Simulation summary

With r2SCAN, we obtain for an O vacancy with added 2 H near the interface of amorphous Al2O3 on amorphous InGa3Zn2O8 (0.7 Å into the amorphous Al2O3 from interface 1) (remark: one site in one model; includes a wider rearrangement of the stack; not checked against measurements) a binding energy (positive if bound) relative to 2 free H atoms (charge +1 before and after) of 4.07 eV and a binding energy (positive if bound) relative to 2 free H atoms (charge 0 before and after) of 5.93 eV.
Calculations on an O vacancy with added 2 H near the interface of amorphous SiO2 on amorphous InGaZnO4 (model 2) (5.7 Å into the a-SiO2 from interface 1) with HISS (remark: one site in one model; the passivant doesn't stay bonded at the defect; not checked against measurements) yield a binding energy (positive if bound) relative to 2 free H atoms (charge +2 before and after) of 4.61 eV.
Calculations on the oxygen vacancy after addition of 2 H in the near-interface region of Al2O3 (amorphous) on In2O3(001) (bixbyite) (5.2 Å into the a-Al2O3 from interface 1) with r2SCAN (remark: one site in one model; a nearby site is lower; a lower state of another sort isn't counted; a lower structure may be missing; not checked against measurements) yield a binding energy (positive if bound) relative to 2 free H atoms (charge +2 before and after) of 6.79 eV and a binding energy (positive if bound) relative to 2 free H atoms (Fermi level at the CBM of bixbyite In2O3) of 6.79 eV.
With HSE06, we obtain for O vacancy with 2 added H atoms near the amorphous Al2O3/amorphous InGaZn4O7 interface (0.4 Å into the a-Al2O3 from interface 2) (remark: one site in one model; includes a wider rearrangement of the stack; not checked against measurements) a binding energy (positive if bound) relative to 2 free H atoms (charge 0 before and after) of 4.58 eV.
With r2SCAN, we obtain for O vacancy with 2 added H atoms near the amorphous Al2O3/amorphous In3GaZn2O8 interface (0.4 Å into the a-Al2O3 from interface 2) (remark: one site in one model; a nearby site is lower; a lower state of another sort isn't counted; includes a wider rearrangement of the stack; a lower structure may be missing; the passivant doesn't stay bonded at the defect; the defect moves or rebonds away from this site; its depth differs with its charge; not checked against measurements) a binding energy (positive if bound) relative to 2 free H atoms (Fermi level at the VBM of amorphous In3GaZn2O8) of 7.31 eV and a binding energy (positive if bound) relative to 2 free H atoms (Fermi level at mid-gap of amorphous In3GaZn2O8) of 6.13 eV.
Calculations on O vacancy with 2 added H atoms near the amorphous Al2O3/amorphous InGaZnO4 interface (5.1 Å into the a-Al2O3 from interface 2) with HSE06 (remark: one site in one model; includes a wider rearrangement of the stack; a lower structure may be missing; the passivant doesn't stay bonded at the defect; an unsure charge correction; not checked against measurements) yield a binding energy (positive if bound) relative to 2 free H atoms (Fermi level at the VBM of amorphous InGaZnO4) of 10.50 eV, a binding energy (positive if bound) relative to 2 free H atoms (Fermi level at mid-gap of amorphous InGaZnO4) of 7.88 eV and a binding energy (positive if bound) relative to 2 free H atoms (Fermi level at the CBM of amorphous InGaZnO4) of 5.25 eV.
With HSE06, we obtain for O vacancy with 2 added H atoms near the amorphous HfO2/amorphous InGa3Zn2O8 interface (6.3 Å into the a-InGa3Zn2O8 from interface 1) (remark: one site in one model; a nearby site is lower; a lower state of another sort isn't counted; a lower structure may be missing; the passivant doesn't stay bonded at the defect; not checked against measurements) a binding energy (positive if bound) relative to 2 free H atoms (charge +2 before and after) of 6.52 eV.
With HISS, we obtain for an O vacancy with added 2 H near the interface of amorphous HfO2 on amorphous InGaZn4O7 (5.4 Å into the amorphous HfO2 from interface 1) (remark: one site in one model; the defect moves or rebonds away from this site; a lower structure may be missing; not checked against measurements) a binding energy (positive if bound) relative to 2 free H atoms (charge +2 before and after) of 4.34 eV.